DFT results

With LDA, we obtain for wurtzite Al0.67Sc0.33N with 4.17% La on the cation sublattice (stress-free, one Al30Sc16La2N48 SQS, homogeneous ferroelectric reversal along the path through the layered-hexagonal nonpolar reference) (remark: not checked against measurements) a ferroelectric switching energy barrier of 90.0 meV per formula unit, a total energy change on polarization reversal with the dopant configuration frozen of 7.7 meV per formula unit and a half of the polarisation reversal 2P_s along the c-axis of 106.0 μC cm⁻².
Calculations on wurtzite GaN with 50% Gd on the cation sublattice (stress-free, one Ga24Gd24N48 SQS, homogeneous ferroelectric reversal along the path through the layered-hexagonal nonpolar reference) with r2SCAN+rVV10 (remark: not checked against measurements) yield a ferroelectric switching energy barrier of 172.3 meV per formula unit and a total energy change on polarization reversal with the dopant configuration frozen of 14.2 meV per formula unit.
With LDA, we obtain for wurtzite AlN with 8.33% Sc on the cation sublattice (Al44Sc4N48 SQS (one configuration), (0001) film strained biaxially by +1%, homogeneous +P to -P or reverse switching through the layered hexagonal structure) (remark: not checked against measurements) a ferroelectric switching energy barrier of 267.4 meV per formula unit and a total energy change on polarization reversal with the dopant configuration frozen of 0.0 meV per formula unit.
With r2SCAN+rVV10, we obtain for wurtzite AlN with 27.1% Sc on the cation sublattice ((0001) film, in-plane biaxial strain -1%, a single quasi-random Al35Sc13N48 configuration, best (lowest) unconstrained path found for reversing P in 48 f.u.) (remark: not checked against measurements) a ferroelectric switching energy barrier of 81.8 meV per formula unit.
Calculations on polar orthorhombic (Pca21) HfO2 with Sn on 3.12% of the cation sites and uncompensated vacancies on 1.56% of the O sites (stress-free, one quasi-random Hf31SnO63 cell, uniform polarization reversal with the polar and spacer layers swapping roles) with r²SCAN (remark: not checked against measurements; another path to the same state is lower) yield a ferroelectric switching energy barrier of 65.1 meV per formula unit.
With LDA, we obtain for polar orthorhombic (Pca21) Hf0.5Zr0.5O2 with Ga on 6.25% of the cation sites and compensating vacancies on 1.56% of the O sites ((001) film, -1% biaxial strain, Hf15Zr15Ga2O63 SQS cell, homogeneous polarization switching with polar and spacer layers interchanged) (remark: not checked against measurements) a ferroelectric switching energy barrier of 44.2 meV per formula unit, a total energy change on polarization reversal with the dopant configuration frozen of 27.7 meV per formula unit and a half of the polarisation reversal 2P_s along the c-axis of 50.7 μC cm⁻².
With GGA-PBEsol, we obtain for Si-doped polar orthorhombic HfO2 (Pca2₁) with Si on 3.12% of cation sites (0 GPa, one Hf31SiO64 quasirandom supercell, spatially uniform +P to −P switching, cross-plane oxygen motion through Pbcm) (remark: not checked against measurements) a ferroelectric switching energy barrier of 176.6 meV per formula unit, a total energy change on polarization reversal with the dopant configuration frozen of 0.1 meV per formula unit and a half of the polarisation reversal 2P_s along the c-axis of 72.9 μC cm⁻².
Calculations on Be/Sn co-substituted wurtzite GaN with cation-site fractions of 16.7% Be and 16.7% Sn (zero stress, single Ga32Be8Sn8N48 SQS, lowest-energy unconstrained switching path found, 48 f.u. reversed) with r2SCAN+rVV10 (remark: not checked against measurements) yield a ferroelectric switching energy barrier of 100.6 meV per formula unit.
With r2SCAN+rVV10, we obtain for polar orthorhombic (Pca21) ZrO2 with Al on 12.5% of the cation sites and compensating vacancies on 3.12% of the O sites (0 GPa, one Zr28Al4O62 quasirandom supercell, spatially uniform +P to −P switching, cross-plane oxygen motion through Pbcm) (remark: not checked against measurements; the polar phase is strongly distorted) a ferroelectric switching energy barrier of 159.7 meV per formula unit, a total energy change on polarization reversal with the dopant configuration frozen of 24.7 meV per formula unit and a half of the polarisation reversal 2P_s along the c-axis of 80.1 μC cm⁻².
With r²SCAN, we obtain for polar orthorhombic (Pca21) ZrO2 with Sc on 6.25% of the cation sites and compensating vacancies on 1.56% of the O sites (ε = +1% (biaxial), (001) film, Zr30Sc2O63 SQS supercell, uniform P reversal, oxygen moving across the cation planes via a Pbcm structure) (remark: not checked against measurements) a ferroelectric switching energy barrier of 150.1 meV per formula unit, a total energy change on polarization reversal with the dopant configuration frozen of 1.7 meV per formula unit and a half of the polarisation reversal 2P_s along the c-axis of 69.1 μC cm⁻².
With r2SCAN+rVV10, we obtain for polar orthorhombic (Pca21) ZrO2 with Al on 6.25% of the cation sites and compensating vacancies on 1.56% of the O sites (ε = +2% (biaxial), (001) film, Zr30Al2O63 SQS supercell, uniform P reversal, oxygen moving across the cation planes via a Pbcm structure) (remark: not checked against measurements; the polar phase is strongly distorted) a ferroelectric switching energy barrier of 158.0 meV per formula unit, a total energy change on polarization reversal with the dopant configuration frozen of 12.6 meV per formula unit and a half of the polarisation reversal 2P_s along the c-axis of 79.2 μC cm⁻².
Calculations on polar orthorhombic (Pca21) Hf0.5Zr0.5O2 with La on 6.25% of the cation sites and compensating vacancies on 1.56% of the O sites (ε = -1% (biaxial), (111) film, Hf15Zr15La2O63 SQS supercell, uniform P reversal, oxygen moving across the cation planes via a Pbcm structure) with r2SCAN+rVV10 (remark: not checked against measurements) yield a ferroelectric switching energy barrier of 131.8 meV per formula unit, a total energy change on polarization reversal with the dopant configuration frozen of 8.3 meV per formula unit, a half of the polarisation reversal 2P_s along the c-axis of 64.2 μC cm⁻² and a spontaneous polarization in the film thickness direction of 37.8 μC cm⁻².